Simulation summary

Task: estimate the HSE06 result for Cs3CoO3 [Cmcm].
Answer: calculated band gap 3.53 eV

Task: estimate the HSE06 result for silver(II) sulfate (AgSO4) [P-1].
Answer: calculated band gap 2.00 eV

Task: estimate the r2SCAN result for Sc6CoAg2 [Amm2].
Answer: calculated band gap 0.00 eV

Task: estimate the HSE06 result for Ba2MnRuO6 [I4/mmm].
Answer: calculated band gap 1.17 eV

Q: What does HSE06 give for K2HfZr2S6 [C2/m]?
A: The calculated band gap is 0.00 eV.

Q: What does HSE06 give for rubidium strontium fluoride (RbSrF3) [P4/mbm]?
A: The calculated band gap is 8.12 eV.

Q: What does HSE06 give for BaInGeF [P4/nmm]?
A: The calculated band gap is 0.00 eV.

Q: What does HSE06 give for K3Sc3PaS8 [R-3m]?
A: The calculated band gap is 1.43 eV.

Task: estimate the HSE06 result for BaTi(AsO4)2 [C2/m].
Answer: calculated band gap 4.35 eV

Q: What does HSE06 give for EuAl2Se2S2 [Cccm]?
A: The calculated band gap is 3.09 eV.

Q: What does r2SCAN give for Fe4Rh5Pt [P4/mmm]?
A: The calculated band gap is 0.00 eV.

Q: What does HSE06 give for Ca2(BO3)(OH)·H2O [P1]?
A: The calculated band gap is 5.96 eV.

Task: estimate the HSE06 result for BaSc2Te4 [Pnma].
Answer: calculated band gap 1.04 eV

Q: What does r2SCAN+rVV10 give for gallium bismuthide (GaBi) [Fmmm]?
A: The calculated band gap is 0.00 eV.

Q: What does HSE06 give for AgCu3Mn4O12 [Im-3]?
A: The calculated band gap is 0.36 eV.

Q: What does HSE06 give for Rb3HoTm2O6 [C2/m] (remark: 4f levels left out)?
A: The calculated band gap is 5.14 eV.

Task: estimate the HSE06 result for Ni6AsP [Amm2].
Answer: calculated band gap 0.00 eV

Q: What does HSE06 give for Ba2Ca2BiAsO [I4mm]?
A: The calculated band gap is 0.90 eV.

Task: estimate the HSE06 result for RbV5Te8 [C2/m].
Answer: calculated band gap 0.00 eV

Task: estimate the HSE06 result for GdY7O12 [I212121].
Answer: calculated band gap 5.51 eV

Task: estimate the HSE06 result for HgRuBr6 [C2/m].
Answer: calculated band gap 1.46 eV

Q: What does HSE06 give for TmP5O14 [C2/c] (remark: 4f levels left out)?
A: The calculated band gap is 7.49 eV.

Q: What does HSE06 give for CsKPdF6 [P3m1]?
A: The calculated band gap is 4.57 eV.

Task: estimate the HSE06 result for Ba3CaRe2N6 [P-3m1].
Answer: calculated band gap 2.46 eV

Q: What does HSE06 give for scheelite-type CsRuO4 [I41/a]?
A: The calculated band gap is 1.61 eV.

Task: estimate the GW (G0W0 from r2SCAN) result for Ba4ZrTi3O12 [I4mm].
Answer: calculated band gap 3.80 eV

Q: What does HSE06 give for Sr2MnSnO6 [P4/mmm]?
A: The calculated band gap is 1.68 eV.

Task: estimate the HSE06 result for Ir3Ga [I4/mmm].
Answer: calculated band gap 0.00 eV

Q: What does HSE06 give for GeV4Se8 [I-4m2]?
A: The calculated band gap is 0.00 eV.

Q: What does HSE06 give for TlMnGe2Cl8 [P-1]?
A: The calculated band gap is 1.57 eV.

Task: estimate the r2SCAN+U result for NaCuCrCl6 [C2].
Answer: calculated band gap 0.75 eV

Task: estimate the HSE06 result for SrDy2CuO5 [Pnma] (remark: 4f levels left out).
Answer: calculated band gap 3.85 eV